Simulation summary

Formula, Space group, Functional, Result
orthorhombic CoBaCsF6, "Imma, orthorhombic", r2SCAN+U, distance between the nearest cobalt and fluorine atoms 1.89 Å; distance between the nearest barium and fluorine atoms 2.51 Å; distance between the nearest cesium and fluorine atoms 2.90 Å
Ba2AsP, Cm, r2SCAN+rVV10, distance between the nearest arsenic and phosphorus atoms 2.38 Å; distance between the nearest barium and phosphorus atoms 3.20 Å
monoclinic AlAgLa3, "C2/m, monoclinic", r2SCAN meta-GGA, d_NN(Al–Al) 2.73 Å; distance between the nearest lanthanum and silver atoms 3.11 Å; distance between the nearest lanthanum and aluminum atoms 3.12 Å
LiC2HO4·H2O, P1, r2SCAN meta-GGA, distance between the nearest hydrogen and oxygen atoms 0.98 Å; distance between the nearest carbon and oxygen atoms 1.21 Å; distance between the nearest lithium and oxygen atoms 2.02 Å
tetragonal Rh2BaGeAs, "I4mm, tetragonal", r2SCAN meta-GGA, distance between the nearest rhodium and arsenic atoms 2.43 Å; distance between the nearest rhodium and germanium atoms 2.44 Å; distance between the nearest barium and arsenic atoms 3.45 Å
Fe2TaSi, Cmcm, r2SCAN meta-GGA, distance between the nearest iron and silicon atoms 2.31 Å; distance between the nearest tantalum and silicon atoms 2.63 Å
orthorhombic GaInCoO4, "Imma, orthorhombic", r2SCAN+U, distance between the nearest gallium and oxygen atoms 1.88 Å; distance between the nearest cobalt and oxygen atoms 2.13 Å; distance between the nearest indium and oxygen atoms 2.15 Å
rhombohedral WKCs2F6, "R-3m, rhombohedral", r2SCAN+U, distance between the nearest tungsten and fluorine atoms 2.07 Å; distance between the nearest potassium and fluorine atoms 2.43 Å; distance between the nearest cesium and fluorine atoms 3.17 Å
tetragonal Rh5FeY2B2, "P4/mbm, tetragonal", r2SCAN meta-GGA, distance between the nearest rhodium and boron atoms 2.24 Å; distance between the nearest iron and rhodium atoms 2.68 Å; distance between the nearest yttrium and boron atoms 2.70 Å
orthorhombic PdRb2Br3F, "Amm2, orthorhombic", r2SCAN+rVV10, distance between the nearest palladium and fluorine atoms 2.05 Å; distance between the nearest palladium and bromine atoms 2.39 Å; distance between the nearest rubidium and fluorine atoms 2.88 Å
rhombohedral Pt2V3Ti3, "R32, rhombohedral", r2SCAN meta-GGA, distance between the nearest titanium and vanadium atoms 2.45 Å; distance between the nearest vanadium and platinum atoms 2.73 Å
cubic ZnCuPdMg, "F-43m, cubic", r2SCAN meta-GGA, distance between the nearest magnesium and copper atoms 2.64 Å; distance between the nearest magnesium and palladium atoms 2.64 Å; distance between the nearest palladium and zinc atoms 2.64 Å